Simulation summary

At the HSE level, the (010) surface of Sr2Pd2Zn3 [C2/m] (10.3 Å film) shows an electron work function of 3.01 eV. According to r2SCAN+SOC, the (010) surface of MgPt2Si2 [C2/m] (10.3 Å film) has an electron work function of 4.43 eV. At the AM05 level, Sn2La2Sr(100) [P4/mbm] (4.5 Å film) shows an electron work function of 1.87 eV. At the DFT-LDA level, a neutral Os antisite on the Cl site in a sheet of OsO2Cl2 (20-atom cell) (remark: doubtful) shows an electron work function of 6.54 eV. At the HSE level, a (100) film of CoAu2Zn5 (about 8 Å thick (on the ordered crystal's own axes)) (remark: doubtful) shows an electron work function of 4.26 eV. According to r2SCAN+rVV10, a P substitutional on Se (next to 1 Nb and 2 Ti) in a sheet of TiNb2Se6 (1 in 18) has an electron work function of 5.17 eV. According to HSE, the (010) surface of VAu [P21/m] (8.2 Å film) has an electron work function of 4.11 eV. According to HSE, BiSn2Au6(001) [C2/c] (3.5 Å film) has an electron work function of 4.41 eV. According to optB88-vdW, the (110) surface of RuRh4Al5 [P4/mmm] (8.4 Å film) has an electron work function of 5.02 eV. At the optB88-vdW level, the (001) surface of η-AuSn4 [Ccce] (9.8 Å film) shows an electron work function of 4.42 eV. At the r2SCAN+D3(BJ)-ATM level, Sc4CSn2(001) [I4/mmm] (22.2 Å film) shows an electron work function of 3.58 eV. At the r²SCAN level, a (110)-oriented film of Zn2ZrMg (about 12 Å thick, with Ag for the outermost Mg) shows an electron work function of 4.40 eV. At the HSE level, PbYb(101) [P4/mmm] (8.3 Å film) shows an electron work function of 3.55 eV. At the HSE level, Zr6C3O2(110) [C2/m] (9.4 Å film) shows an electron work function of 3.20 eV. According to r²SCAN, a (10-11)-oriented film of HfB2 (about 15 Å thick, with V for the outermost Hf) has an electron work function of 4.82 eV. At the vdW-DF-cx level, MoTa3(100) [Pmma] (11.5 Å film) shows an electron work function of 4.39 eV. At the r²SCAN level, Co2La6N(010) [C2/m] (7.7 Å film) shows an electron work function of 2.36 eV. At the HSE level, CuAuSr2(100) [P2_1/m] (11.5 Å film) shows an electron work function of 2.94 eV. According to DFT-LDA, VCrTlI6(11-20) [P312] (7.1 Å film) has an electron work function of 5.15 eV. At the HSE level, Al2CoSi2(010) [C2/m] (5.5 Å film) shows an electron work function of 4.83 eV. At the r²SCAN level, a (100)-oriented film of HfYSb (about 8 Å thick (on the ordered crystal's own axes), with Lu for the outermost Y) shows an electron work function of 3.92 eV. According to HSE, the (110) surface of Nb8Ir [I4/mmm] (6.8 Å film) has an electron work function of 4.63 eV. At the HSEsol level, SnAuCa4N2(010) [Amm2] (8.7 Å film) shows an electron work function of 3.14 eV. According to r²SCAN, the (100) surface of CaIr2SiGe [P4/nmm] (6.2 Å film) has an electron work function of 4.14 eV. According to HSE, Zn4YSr3(110) [P4/mmm] (13.2 Å film) has an electron work function of 2.97 eV. At the vdW-DF3-opt2 level, the (010) surface of TiV6Mo5 [Cmmm] (12.9 Å film) shows an electron work function of 4.89 eV. According to GGA-PBEsol, Ni5Mo(10-10) [P-62m] (3.8 Å film) has an electron work function of 4.97 eV. At the r²SCAN level, Zn2WTi5(100) [I4/mmm] (4.5 Å film) shows an electron work function of 4.26 eV. According to r2SCAN+SOC, Zn2Ca2Sr(100) [I4/mmm] (9.8 Å film) has an electron work function of 2.73 eV. According to r2SCAN+SOC, the (110) surface of Y3PdZn2 [P4/mmm] (5.0 Å film) has an electron work function of 3.21 eV. At the GGA-PBEsol level, Fe6YSi6(10-11) [P6/mmm] (11.1 Å film) shows an electron work function of 4.81 eV. According to HSE, Fe4YAs2(100) [P4_2/mnm] (10.7 Å film) (remark: doubtful) has an electron work function of 4.71 eV.